With HSE06, we obtain for a Pb-on-Zr substitution (Pb_Zr) in monoclinic ZrO2 (charge +1, spin 1/2, about C1 symmetry, nucleus: Zr with 7 O at 2.08 to 2.23 Å, 2.08 Å from the atom with the most spin) (remark: the isotropic part lacks core polarization) a ⁹¹Zr anisotropic hyperfine coupling constant b (A∥ = a + 2b) of -0.67 MHz.
Calculations on the gas-phase dissociation Ru(vtms)(CO)3 → Ru(CO)3 + SiMe3(vinyl) (vtms: vinyltrimethylsilane) with PBE0-D3(BJ)//ωB97X-D3(BJ) (remark: not checked against measurements) yield a BDE(0 K) of 1.75 eV.
Calculations on a complex of a native O interstitial and a Ge-on-La substitution (O_i–Ge_La) in A-La2O3 (charge -1, C1 but nearly Cs symmetry, local vibrational mode: the 2nd highest of 5, mostly of atoms other than the defect's O) with r²SCAN (remark: the structure may be metastable in r2SCAN; the structure changed as it relaxed) yield a fraction of the mode's kinetic energy on one O atom 2.81 Å from the defect O atom of 0.51, a fraction of the mode's kinetic energy on one O atom 2.82 Å from the defect O atom of 0.24, a fraction of the mode's kinetic energy on one O atom 2.88 Å from the defect O atom of 0.11, a mode KE fraction on one Ge (1.74 Å from defect O) of 0.07 and a fraction of the mode's kinetic energy on one O atom 2.48 Å from the defect O atom of 0.02.
With HSE06, we obtain for near-interfacial Ga_i defect in an a-HfO2/a-InGaZn4O7 stack (on the a-HfO2 side, 0.1 Å from interface 2, bonds to O: 5 at charge +3, 5 at charge +1) (remark: one site in one model; shallow levels aren't counted) a q for E_VBM ≤ EF ≤ E_CBM in a-InGaZn4O7 of 3 e.
Calculations on the ligand transfer F* + SiCl4 → Cl* + SiFCl3, which hands Cl to a top Hf atom (originally bonded to 6 F; already with 1 Cl in place of as many F) on HfF4(100) (1.52 nm² cell) with transition-state theory on RPBE//r2SCAN+rVV10 (remark: r2SCAN+rVV10 missed its lab check on barriers) yield a log10(rate/s⁻¹) per free site, from the gas at 1 Torr and 150 °C of -22.1, a log10(rate/s⁻¹) per free site, from the gas at 1 Torr and 250 °C of -17.8 and a log10(rate/s⁻¹) per free site, from the gas at 1 Torr and 350 °C of -14.9.
With r2SCAN+rVV10, we obtain for polar orthorhombic HfO2 (space group Pca2_1) with 6.25% of the cations replaced by Ba and 6.25% by Mo (zero stress, single Hf28Ba2Mo2O64 SQS cell, homogeneous polarization switching with polar and spacer layers interchanged) a mean displacement of the anion sublattice relative to the cation sublattice of 0.548 Å and a path-averaged dynamical charge of the anion of -1.97 e.
With GGA-PBEsol, we obtain for anti-site disordering in Al2La [Fd-3m] (S_LRO = 0.01, versus 1 for the ordered crystal and 0 for random site occupancy) (remark: the lattice partly rebuilt itself on relaxing; a cell changed shape, which a film might not allow; not fully relaxed) a closest La···La contact of 2.98 Å, a d_min(La–Al) of 2.91 Å and a closest Al···Al contact of 2.51 Å.
With optB88-vdW//rev-vdW-DF2, we obtain for H2 on Cp-precovered Mo(321) (2.4 Cp/nm²) (supercell area of 1.67 nm²) (remark: the same calculation in rev-vdW-DF2 missed its lab check on clean surfaces; the layer has a lower arrangement that the search missed) a binding energy to the surface (negative if bound) of -0.41 eV.
With HSE06 on r2SCAN geometries, we obtain for an In atom (bonded to 5 O; 2.72 Å from the defect) at an O vacancy holding two H (charge +2; as one H on metal and a hydroxyl; the missing O was bonded to 2 In and 1 Ga; nearest metals Ga at 1.8 Å, In at 2.0 Å, In at 2.3 Å, In at 3.2 Å and In at 3.5 Å) in amorphous In-Ga-Zn oxide (In:Ga:Zn = 10:1:1) (remark: such values missed their lab check, which had only other elements; a learned potential made the glass) a ¹¹⁵In quadrupole coupling C_Q (eQV_zz/h) of 249 MHz.
With LDA, we obtain for tetragonal (P42/nmc) ZrO2 with Si on 3.12% of the cation sites and Ti on 3.12% of the cation sites (stress-free, one quasi-random Zr30SiTiO64 cell) (remark: not checked against measurements) an orientationally averaged ε∞ of 5.58.
Calculations on a Ga atom (bonded to 6 O; 3.95 Å from the defect) at interstitial H (charge -1; as H on metal; nearest metals Ga at 1.5 Å, Ga at 2.4 Å, Ga at 3.1 Å, Ga at 3.2 Å and Ga at 3.3 Å) in Ga2O3 in the amorphous phase with HSE06 on r2SCAN geometries (remark: such values missed their lab check; a learned potential made the glass; usually not the lowest form at this charge) yield a quadrupole interaction constant C_Q of the ⁷¹Ga nucleus of 15.7 MHz.
Calculations on the band of the Hf-Cl stretch of Cl bonded to Hf (one mode per cell) at the reacting site after the step HfCl4 → HfCl3* + Cl* on clean (111) surface of rhodium (1.0 nm² surface cell) with rev-vdW-DF2 (remark: the product may have lower forms) yield a mean bond length ⟨r⟩ of the stretching bonds of 2.339 Å.
With HSE06 ΔSCF on r2SCAN+rVV10 geometries, we obtain for a surface Al atom (bonded to 3 N, and to C of the adsorbate; 1.8 Å below the adsorbate-free surface's top heavy atom) beside reacted GaMe3 (split into C2H6Ga (on Al and F) and CH3 (on Al)) on AlN(0001) with 75% F coverage relative to the top-layer Al sites (1.00 nm⁻² coverage) (remark: its lab check passed, but had no case like this; the slab has an unscreened polarization field; the slab's own field lowers the top's lines by roughly 0.55 eV against the substrate's; its calibration, in a metal, may not carry over; other products may be lower) an EB(Al 2p3/2) (adsorbate-free surface E_vac = 0, calibrated to one experimental line) of 80.56 eV.
Calculations on interstitial H in amorphous In-Si-Zn oxide (In:Si:Zn = 3:1:2) with HISS (remark: a learned potential made the glass; not checked against measurements; some of its traps are shallow in r2SCAN, and may ionise in a larger cell) yield an inter-site SD of the energy change on going from the hydride to a hydroxyl beside two trapped electrons at net charge -1 of 0.44 eV.
With optB88-vdW//rev-vdW-DF2, we obtain for the reaction Co(EtCp)2(g) + 28/3 O3(g) → Co(s) + 14 CO2(g) + 9 H2(g) (remark: this method missed its lab check, putting depositions too far uphill) a reaction energy without zero-point or thermal corrections of -67.79 eV, a reaction free energy ΔG(T = 200 °C, pi = 1 bar for each gas) of -76.49 eV, a reaction free energy ΔG(T = 300 °C, pi = 1 bar for each gas) of -78.05 eV and a reaction free energy ΔG(T = 400 °C, pi = 1 bar for each gas) of -79.62 eV.
With r2SCAN on r2SCAN+rVV10 geometries, we obtain for a surface Ge atom (bonded to H and 3 Ge; 1.6 Å below the adsorbate-free surface's top heavy atom) beside reacted SiHCl3 (split into Cl3HOSi (with OH from the slab, with no bond to the surface) and H (on Ge)) on Ge(100)-(2×1) slab with one OH at the same end of every dimer in a row and one H at the opposite end (0.78 nm⁻² coverage) (remark: other products may be lower) an initial-state Bader charge of Ge (no core hole) of 0.31 e and a Bader atomic charge q(Ge) in the core-hole final state, hole charge counted of 0.01 e.
Calculations on a Ga vacancy near the Al2O3/Ga-terminated GaAs(001) interface (d = 3.2 Å from interface 1 on the GaAs side, upper GaAs (001) face with cation termination contacting Al2O3, 4×As coordination) with r²SCAN (remark: one site in one model; includes a wider rearrangement of the stack; the defect moves or rebonds away from this site; not converged with the cell's size; the same calculation in HSE06 missed its lab check) yield a defect effective U parameter centered on charge state +2 of -0.15 eV, a defect effective U parameter centered on charge state +1 of 0.95 eV and a defect effective U parameter centered on charge state 0 of -0.19 eV.
Calculations on the reaction 1/2 F2(g) → F(surface) on F-adsorbed W(100) (θ = 7.5 F/nm², initially adsorbate-free surface) (0.80 nm² supercell) with rev-vdW-DF2//r2SCAN+rVV10 (remark: r2SCAN+rVV10 missed its lab check; r2SCAN+rVV10's magnetism here may be an artefact) yield a mean reaction energy between zero coverage and this coverage of -4.50 eV and a coverage-averaged reaction energy, 5.0 nm⁻² → this coverage of -4.51 eV.
With r2SCAN-D4/SMD//B3LYP-D4, we obtain for HF-induced splitting of Ge(OGeH3)2(OH)-OGeH3 (GeO2 model cluster) at its Ge–O bond with H3O⁺ as co-reactant under aqueous conditions (3 extra explicit H2O, [preassociated etchant] = 1 M, associative mechanism) (remark: this method missed its lab check) a ΔG of the reactant complex vs. separated reactants (25 °C) of 7.2 kJ mol⁻¹, a G_rel of the 1st TS (Ge–F formation with 2-fold H transfer, 25 °C, separated reactants as reference) of 30.9 kJ mol⁻¹, a relative Gibbs energy of the intermediate adduct (25 °C, separated reactants taken as zero) of -1.3 kJ mol⁻¹, a Gibbs free energy of TS2 (Ge–O bond cleavage) relative to the separated reactants at 25 °C of 17.5 kJ mol⁻¹ and a Gibbs free energy of the product complex relative to the separated reactants at 25 °C of 6.1 kJ mol⁻¹.
With PBEsol ΔSCF on r2SCAN+rVV10 geometries, we obtain for a Cl atom (bonded to Ti, and to Ti of the surface; accepting an H bond from O; one of 2 alike) of intact adsorbed TiCl4 on hydroxylated anatase TiO2(001) surface (4.7 terminal OH/nm²) (0.78 nm⁻² coverage) (remark: its lab check passed, but had no case like this; the real surface's full reconstruction is left out; a bond of the surface opens) an EB(Cl 2p3/2) (adsorbate-free surface E_vac = 0, calibrated to one experimental line) of 204.58 eV.
Calculations on the etch step (*N)SiF3 + H(g) → *N• + SiHF3(g) (H• breaking the last Si-N back bond, from the Si side; once the site has reacted with 2 HF) on (0001) surface of β-Si3N4 terminated by NH2 (6.0 nm⁻²) and NH (6.0 nm⁻²) (cell area 1.50 nm²) with r2SCAN+rVV10 yield a change in outward dipole moment per cell after the reaction step and removal of any gaseous product, relative to the surface before the step of 0.31 e Å.
With HSE06, we obtain for a Pd-on-Al substitution (Pd_Al) in YAG (Y3Al5O12) [Ia-3d] (Wyckoff site 16a, coordination number 6 with O ligands, mean distance 1.92 Å, each chemical potential equal to the energy per atom of the pure element) (remark: a hybrid suits this metal reservoir poorly; not checked against measurements) a defect formation energy at the valence band maximum (q = -3) of 21.96 eV.
Calculations on the surface reaction SiH3Cl* → SiH2Cl* + H* on silicon-terminated NbSi2(10-12) precovered with 3.9 N(CH3)2/nm² (supercell area of 1.53 nm²) with rev-vdW-DF2 (remark: this method missed its lab check on clean surfaces' barriers; the layer rearranges into a higher form than its reference, and a lower one may exist) yield a reverse barrier height, Eb,rev, from products at infinite separation on the surface of 0.97 eV.
Calculations on gaseous RuO2H (name: hydridodioxoruthenium) with binary-encounter-Bethe (BEB) theory on G0W0 levels//ωB97X-D3(BJ) (remark: not checked against measurements) yield an ionization rate constant Kiz for Maxwellian electrons at Te = 2 eV of 1.3e-16 m³/s, an ionization rate constant Kiz for Maxwellian electrons at Te = 3 eV of 1.3e-15 m³/s, an ionization rate constant Kiz for Maxwellian electrons at Te = 5 eV of 9.2e-15 m³/s and an ionization rate constant Kiz for Maxwellian electrons at Te = 10 eV of 5.2e-14 m³/s.
Calculations on a complex of interstitial N and a Ti-on-Si substitution (N_i–Ti_Si) in 4H-SiC (4H polytype, charge 0, spin 1/2, on the quasi-cubic site of Si, about Cs symmetry, nucleus: C with 4 Si at 1.85 to 1.90 Å, 3.93 Å from the atom with the most spin, mean of 2 alike) with r2SCAN on HSE06 geometries yield a Voronoi spin population of the atom of 0.025 electrons.
With rev-vdW-DF2, we obtain for SiH3SiH2 adsorbed on Si-terminated Mo3Si(110) precovered with 5.9 I per nm² (1.35 nm² cell) a shortest adsorbate-surface Si-Si bond length of 2.37 Å, a minimum bond length from adsorbed-species silicon to surface molybdenum of 2.52 Å, a minimum bond length from adsorbed-species hydrogen to surface molybdenum of 1.78 Å, a longest Si–H bond in the adsorbed species of 1.84 Å and a Si–Si bond length in the adsorbate of 2.35 Å.
With rev-vdW-DF2, we obtain for a two-layer ZrSSe on HfSe2 heterostructure in the AbC BaC stacking, with S-Zr-Se sequence from the bottom in the top layer (site letters run upward, cations lowercase and anions uppercase, layers constrained to equal in-plane lattice constants) (remark: not checked against measurements) a valence band edge Ev relative to the vacuum above the top surface of -5.739 eV and a CBM vs. vacuum (top surface) of -5.373 eV.
Calculations on an In atom (neighbours O at 2.05, 2.11, 2.13, 2.22 and 2.24 Å; nearest metal Zn at 3.06 Å; 4.64 Å from the defect) at an O vacancy with one H 2.7 Å away (charge 0; as H on metal; the missing O was bonded to 1 In and 3 Zn; the metals nearest to the vacant site are Zn at 1.8 Å, Zn at 1.9 Å, Zn at 1.9 Å, In at 2.6 Å and In at 2.9 Å) in a-In-Zn-O (cation ratio In:Zn = 1:2) with HSE06 on r2SCAN geometries (remark: not checked against measurements; a learned potential made the glass; it may ionize in a larger cell; this method's Ga and In couplings were 30 to 70% too small in two measured radicals; the isotropic part lacks core polarization; this form is never the stable one in HSE06) yield a Fermi contact term for ¹¹⁵In of 104 MHz, a principal value of A(¹¹⁵In) with the smallest magnitude of 103 MHz, a principal hyperfine parameter Aii of ¹¹⁵In (second largest in magnitude) of 104 MHz and a largest-magnitude principal value of the ¹¹⁵In hyperfine tensor of 106 MHz.
With LAK on r2SCAN geometries, we obtain for 3C-SiC:Pb (F-43m, [Pb] = 3.0×10²¹ cm⁻³, 6.25% of Si sites) (without spin-orbit coupling, periodic arrangement of neutral dopant atoms, undoped bulk r2SCAN cell dimensions) (remark: not checked against measurements) a mean energy of the Pb s level in the conduction band (above the valence band edge) of 4.78 eV, a bottom of the Pb s level in the conduction band (above the valence band edge) of 4.25 eV, a top of the Pb s level in the conduction band (above the valence band edge) of 5.23 eV, a filling of the Pb s level in the conduction band of 0.0 % and a share on Pb of the Pb s level in the conduction band of 33 %.
Calculations on Ga adatom on free-standing monolayer 2H-WSe2 with HSE06 (remark: the spin is unsure; such sites, shapes and spins missed their lab check) yield a M_tot (spin only, q = -1) of 0.0 Bohr magnetons.
With GGA-PBEsol, we obtain for the band of the bend of OH bonded to Al and Hf (one mode per cell) at the reacting site after the step O-H* + HfCl4 → O-HfCl3* + HCl on Al2O3 (amorphous, surface OH: 7.2 nm⁻²) (1.1 nm² surface cell) (remark: not checked against measurements; one small patch, and a learned potential made the glass; other bonds also changed, which the equation doesn't show; the product may have lower forms; rough, from few k-points) an in-plane IR intensity per cell (x + y) of 340 km/mol.
Calculations on the gas-phase dissociation Ru(NH2)(hfac)(CO)2⁺ → Ru(NH2)(hfac)(CO)⁺ + CO (hfac: hexafluoroacetylacetonato) with ωB97M-V//ωB97X-D3(BJ) (remark: not checked against measurements) yield a dissociation energy (T = 0 K) of 1.43 eV.